Calculated properties

C4H8N10O8 (P-1), at 1.5 GPa by r2SCAN+rVV10 (remark: doubtful) -> hole effective mass (harmonic mean over directions) 4.442 m0
Cd$_3$HgZn$_4$S$_8$ (No. 160) by PBEsol -> electron effective mass m* 0.12 m0